Computed values

We ran rev-vdW-DF2//r2SCAN+rVV10 on the removal of one surface atom as SiBr2(g) on Si(111) surface, reconstructed (2×2) with adatoms and rest atoms and initially bare, after adsorbing 5.9 HBr per square nanometre (1.53 nm² slab cell) (remark: not checked against measurements; a rebuilt layer, which a real surface needn't reach; an upper bound) and found that its energy cost of removal at the easiest site found, with any ligands abstracted from the surface is 1.68 eV.